DFT results

Compound & Space group & Case & Method & Remark & Result \\
\hline
F on O's site in amorphous InGaZnO4 of low density (5.24 g/cm³) & - & at an O site originally bonded to Zn at 1.99 Å, Zn at 2.00 Å, In at 2.05 Å, In at 2.16 Å & HSE06 (relaxed in HSE06) & a learned potential made the glass; not checked against measurements; one site in one model; one of its charges may have a lower form; the ion has left its site, so it's more like an interstitial near a neutral vacancy; includes a lasting rearrangement of the glass & trap depth Ec − Et (−/+) -0.47 eV \\
amorphous indium scandium oxide (In:Sc = 5:1 in atomic ratio) with interstitial hydrogen & - & mean over sites & HISS & a learned potential made the glass; not checked against measurements & Ec − E(+1/-1) (q = -1: hydride only) -0.68 eV \\
self-trapped holes (a peroxide at charge +2) in amorphous Ga-Zn oxide (Ga:Zn = 2:1) & - & mean over sites at the top of the valence band & HSE06 (relaxed in HSE06) & a learned potential made the glass; not checked against measurements, and a related check on crystals missed & trap depth Ec − Et (0/2+) 2.43 eV; trap depth Ec − Et (+/2+) 2.14 eV; trap depth Ec − Et (0/+) 2.71 eV; trap level Et − Ev (0/2+) 0.70 eV; trap level Et − Ev (+/2+) 0.99 eV; trap level Et − Ev (0/+) 0.41 eV \\
vacant O site in amorphous Ga–Zn oxide (Ga:Zn = 1:2) & - & mean over 4 sites with 4 Zn around the O site & HSE06 & a learned potential made the glass; not checked against measurements; the RPA puts such levels lower in energy & trap depth Ec − Et (0/2+) 0.24 eV; position of the +2/0 charge-state transition below the conduction band bottom, once each charge state has taken any downhill hop 0.18 eV \\
amorphous indium zinc oxide (In:Zn = 2:1 in atomic ratio) with interstitial oxygen & - & at a site where it rests at charge 0 as a peroxide ion, with O bonded to In at 2.11 Å, In at 2.23 Å, and O bonded to Zn at 1.97 Å, In at 2.20 Å & r2SCAN & a learned potential made the glass; not checked against measurements, and a related check on crystals missed; a single hole may be bound too weakly; one site in one model; includes a lasting rearrangement of the glass & trap depth Ec − Et (−/0) 0.66 eV; trap depth Ec − Et (2−/−) 0.62 eV; trap level Et − Ev (−/0) 0.28 eV; trap level Et − Ev (2−/−) 0.32 eV \\
one H sitting in an O vacancy of amorphous Sn-Zn oxide having Sn:Zn = 1:2 & - & mean over sites & HSE06 (relaxed in HSE06) & a learned potential made the glass; not checked against measurements; the RPA puts such levels lower in energy; some of its traps are shallow in r2SCAN, and may ionise in a larger cell & trap depth Ec − Et (−/+) -0.46 eV; position of the +1/-1 charge-state transition below the conduction band bottom, once each charge state has taken any downhill hop -0.58 eV \\
α-Al2O3 & R-3c & interstitial Si & DD-RSH-CAM & a lower state may be missing; the host's gap may be too wide; this method missed its lab check & trap depth Ec − Et (4−/2−) 1.49 eV \\
GeSi3 & P-4m2 & interstitial As, an ordered alloy & DD-RSH-CAM & a lower state may be missing; a charge may not be stable; this method missed its lab check & trap depth Ec − Et (−/0) 0.30 eV \\
H_int in a-InGaSnZnO, In:Ga:Sn:Zn = 2:1:1:2 & - & 145-atom sample no. 1 & r2SCAN & a learned potential made the glass; not checked against measurements; the RPA puts such levels lower in energy; the trap may ionise in a larger cell & thermodynamic (+1/-1) level measured downwards from the conduction band minimum, with the site optimized separately for each charge state -1.04 eV \\
O vacancy filled by one H in amorphous Al-Sn-Zn oxide, Al:Sn:Zn atomic ratio 1:2:4 & - & mean over sites & DD-PBE0 & a learned potential made the glass; not checked against measurements; some of its traps are shallow in r2SCAN, and may ionise in a larger cell; at some sites another trap is over 1 eV lower & trap depth Ec − Et (−/+) 0.01 eV; position of the +1/-1 charge-state transition below the conduction band bottom, once each charge state has taken any downhill hop -0.02 eV \\
amorphous indium tin zinc oxide (In:Sn:Zn = 4:1:1 in atomic ratio) with interstitial hydrogen & - & mean over samples & HISS & a learned potential made the glass; not checked against measurements; some of its traps are shallow in r2SCAN, and may ionise in a larger cell & thermodynamic (+1/-1) level measured downwards from the conduction band minimum, with the site optimized separately for each charge state -0.70 eV \\
oxygen vacancy (V_O) in amorphous indium gallium zinc oxide with In:Ga:Zn = 10:1:1 & - & 177-atom sample no. 1 & HISS & a learned potential made the glass; not checked against measurements & thermodynamic (+2/0) level measured downwards from the conduction band minimum, with the site optimized separately for each charge state -0.33 eV \\
self-trapped holes (a peroxide at charge +2) in amorphous In-Zn oxide (In:Zn = 5:1) & - & on atoms within a few Å of an O site at the top of the valence band, originally bonded to In at 2.16 Å, In at 2.16 Å, In at 2.25 Å, In at 2.49 Å & HISS & a learned potential made the glass; not checked against measurements, and a related check on crystals missed; a single hole may be bound too weakly; one site in one model & trap depth Ec − Et (+/2+) 1.29 eV; trap depth Ec − Et (0/+) 1.79 eV; trap level Et − Ev (+/2+) 1.62 eV; trap level Et − Ev (0/+) 1.13 eV \\